[transition-state theory on RPBE with r2SCAN+rVV10's prefactor] a single Fe adatom on Cu(100) (remark: the same calculation in r2SCAN+rVV10 missed its lab check on barriers): hop frequency per pathway in the easiest direction at 25 °C = 6400 s⁻¹, hop frequency per pathway in the easiest direction at 100 °C = 380000 s⁻¹, hop frequency per pathway in the easiest direction at 250 °C = 4e+07 s⁻¹, hop frequency per pathway in the easiest direction at 400 °C = 5.4e+08 s⁻¹
[transition-state theory on PBEsol with r2SCAN+rVV10's prefactor] one Sb adatom on Cl/Si(100)-(2×1) with Cl–Si–Si–Cl dimers (remark: the same calculation in r2SCAN+rVV10 missed its lab check on barriers; the adatom is metastable, as it's lower once it enters or rearranges the surface; the prefactor is assumed, and may be tenfold off; only a scale, as the barrier is under 3 kT): hopping rate per path in the second easiest direction at 25 °C = 1.4e+11 s⁻¹, hopping rate per path in the second easiest direction at 100 °C = 1.9e+11 s⁻¹, hopping rate per path in the second easiest direction at 250 °C = 2.6e+11 s⁻¹, hopping rate per path in the second easiest direction at 400 °C = 3e+11 s⁻¹
[ωB97X-D3(BJ)] gaseous MnCp(CO)2(OH2)⁺, doublet, cation of: aquadicarbonyl(cyclopentadienyl)manganese: smallest manganese–carbon internuclear separation (central atom to ligand) = 1.893 Å, center-to-ligand d_max(Mn–C) = 2.166 Å, center-to-ligand Mn-O separation = 2.030 Å, θ(C–Mn–C) = 88 degrees, ∠C–Mn–Cp = 121 degrees, C-Mn-O bond angle = 96 degrees
[DFT (LDA)] bilayer of GaSe-type GaInS2 (S-Ga-In-S from the bottom) on PtSe2 in AbC BaaB stacking, registry given bottom first, anions in caps, strained to a shared lattice constant a (remark: not checked against measurements): energy relative to AbC AccA stacking = -1.24 meV per unit cell, vdW gap d_vdW (atomic plane to atomic plane) = 2.861 Å, dipole potential step (upper vacuum relative to lower vacuum) = -331.4 mV, rigid-layer shear mode frequency = 17.6 1/cm, out-of-plane rigid-layer mode frequency = 28.3 1/cm
[RPBE//rev-vdW-DF2] formation of 2 OH* from H₂O₂* on Ir(111) at a precoverage of 2.9 CH₂CHCH₂ nm⁻², slab cell with a surface area of 1.03 nm² (remark: it binds differently on the clean surface): coverage-induced shift of the transition-state energy from its clean-surface value, both relative to the gas phase = 0.39 eV
[r2SCAN with a full core hole] amorphous In-Ga-Zn-O (In:Ga:Zn = 4:2:3), O atom (neighbours Ga at 1.96 Å (which has 4 O), Zn at 2.00 Å (4 O), Ga at 2.01 Å (5 O), In at 2.40 Å (6 O)), pristine, quenched model 5, 1 eV broadening, energies calibrated against the measured ZnO peak (remark: not checked against measurements; a learned potential made the glass): O K-edge XAS peak cross-section (1st of 2 peaks) = 1.41 Mb, cross section at the 2nd of 2 maxima in the O K-edge NEXAFS = 0.97 Mb
[hybrid DFT (HSE06)] c-indium oxide, Ti(In)–N(O), charge +1, spin 1/2, on the In site with 6 O at a mean 2.19 Å, about C1 symmetry, nucleus: N with 1 Ti at 2.02 Å and 3 In at 2.21 to 2.50 Å, part of the defect and with the most spin (remark: this charge is never the stable one): ¹⁴N Fermi contact hyperfine constant = 23.0 MHz, dipolar hyperfine coupling T of ¹⁴N (A∥ = A_iso + 2T) = 36.0 MHz, quadrupolar coupling constant CQ for nitrogen-14 = 4.97 MHz, EFG asymmetry (Vxx − Vyy)/Vzz = 0.07, integrated spin magnetization in the atom's Voronoi volume = 0.822 electrons, s-orbital spin population in the atom's PAW sphere = 0.019 electrons
[rev-vdW-DF2] N2H4 adsorbed on Rh(100) (remark: this method missed its lab check on binding energies): harmonic Gibbs free energy of adsorption at 10 Pa and 200 °C = -0.39 eV, harmonic Gibbs free energy of adsorption at 10 Pa and 300 °C = -0.13 eV, harmonic Gibbs free energy of adsorption at 10 Pa and 400 °C = 0.12 eV